Simulation summary

compound, symmetry, functional, real part ε_1 of the complex permittivity for 633 nm light, "optical dielectric constant (imaginary part, 633 nm)"
Ti4CuZnN2, P-6m2, r²SCAN, 2.0, 17
CaAuP, P63/mmc, r²SCAN, 20, 17
Tm4Ni2InGe4, C2/m, r²SCAN, 6.0, 21
ZrPd3Au2, Cmmm, r²SCAN, 5.0, 23
antiperovskite Mn3PtN, -, r²SCAN, 7.6, 23
Li2HfAl9, P4/mmm, r²SCAN, -11, 37
HfTaW4, F-43m, r²SCAN, 16, 34
Y2PdSn4, Amm2, r²SCAN, 1.4, 23
BaCa2Zn2, Cmmm, r²SCAN, -7.3, 8.9
Mg2TiRh3, Cmmm, r²SCAN, 1.3, 17
ruthenium(IV) oxide, P42/mnm, r²SCAN, -0.76, 10
antimony, Cmce, r2SCAN+rVV10, 20, 37